DFT results

BaLiTeF [P4/nmm, no. 129], biaxial ε∥ = -0.8%, (110) plane | PBEsol | perpendicular strain ε⊥ along the (110) normal: 0.666 %
MnFeNi6 [P4/mmm, no. 123], biaxial ε∥ = +2.4%, (110) plane | PBEsol | perpendicular strain ε⊥ along the (110) normal: -1.389 %
La3FeAl2O9 [P4/mmm, no. 123], biaxial ε∥ = +1%, (110) plane | PBEsol | perpendicular strain ε⊥ along the (110) normal: -0.621 %
iridium dioxide (IrO2) [P4_2/mnm, no. 136], biaxial ε∥ = +1%, (110) plane | r2SCAN | perpendicular strain ε⊥ along the (110) normal: -0.526 %
IrCu2 [I4/mmm, no. 139], biaxial ε∥ = -1%, (110) plane | PBEsol (remark: doubtful) | perpendicular strain ε⊥ along the (110) normal: 1.144 %
Ti2CO2 [I-4m2, no. 119], biaxial ε∥ = -1.2%, (110) plane | PBE+D3(BJ) | perpendicular strain ε⊥ along the (110) normal: 0.981 %
LuBa2Cu3O6 [P4/mmm, no. 123], biaxial ε∥ = -1%, (110) plane | r2SCAN | perpendicular strain ε⊥ along the (110) normal: 0.538 %
potassium tetrafluoroargentate(II) (K2AgF4) [I4/mmm, no. 139], biaxial ε∥ = -1.5%, (110) plane | r2SCAN | perpendicular strain ε⊥ along the (110) normal: 2.194 %
BaFe2PAs [I4mm, no. 107], biaxial ε∥ = -3%, (110) plane | PBEsol | perpendicular strain ε⊥ along the (110) normal: 1.700 %
lithium nickelate (LiNiO2) [P4/mmm, no. 123], biaxial ε∥ = +1.5%, (110) plane | PBE (remark: doubtful) | perpendicular strain ε⊥ along the (110) normal: -1.212 %
BFN (Ba2FeNbO6) [P4/mmm, no. 123], biaxial ε∥ = -1.6%, (110) plane | PBEsol | perpendicular strain ε⊥ along the (110) normal: 0.968 %
ordered NiGa0.5Al0.5 [P4/mmm, no. 123], biaxial ε∥ = +1%, (110) plane | PBE | perpendicular strain ε⊥ along the (110) normal: -1.375 %
BaAg2O2 [I4_1/amd, no. 141], biaxial ε∥ = +0.5%, (110) plane | PBEsol | perpendicular strain ε⊥ along the (110) normal: -0.707 %
rutile vanadium dioxide [P4_2/mnm, no. 136], biaxial ε∥ = -2.4%, (110) plane | PBEsol | perpendicular strain ε⊥ along the (110) normal: 0.924 %
PtMn [P4/mmm, no. 123], biaxial ε∥ = -1%, (110) plane | PBEsol (remark: not the ground state) | perpendicular strain ε⊥ along the (110) normal: 1.093 %
ordered CsSnCl1.5Br1.5 [P4mm, no. 99], biaxial ε∥ = +0.8%, (110) plane | PBEsol | perpendicular strain ε⊥ along the (110) normal: -0.705 %
K2NiF4-type C2S [I4/mmm, no. 139], biaxial ε∥ = +1%, (110) plane | PBEsol | perpendicular strain ε⊥ along the (110) normal: -0.456 %
ordered Hf0.25Ti0.25Zr0.5O2 [I-42m, no. 121], biaxial ε∥ = -1.5%, (110) plane | PBE | perpendicular strain ε⊥ along the (110) normal: 1.923 %
CuMnSb [I-4m2, no. 119], biaxial ε∥ = +2.25%, (110) plane | PBEsol | perpendicular strain ε⊥ along the (110) normal: -2.642 %
PrNi2B2C [I4/mmm, no. 139], biaxial ε∥ = -1.2%, (110) plane | PBEsol | perpendicular strain ε⊥ along the (110) normal: 1.184 %
MnFe2Ni9 [P4/mmm, no. 123], biaxial ε∥ = +1.5%, (110) plane | PBEsol | perpendicular strain ε⊥ along the (110) normal: -0.907 %
strontium lanthanum gallate (SrLaGaO4) [I4mm, no. 107], biaxial ε∥ = +0.5%, (110) plane | PBEsol | perpendicular strain ε⊥ along the (110) normal: -0.410 %
SrPbTi2O6 [I-42m, no. 121], biaxial ε∥ = +1.5%, (110) plane | PBE | perpendicular strain ε⊥ along the (110) normal: -1.085 %
InLiO [P4/mmm, no. 123], biaxial ε∥ = -0.8%, (110) plane | LDA | perpendicular strain ε⊥ along the (110) normal: 0.872 %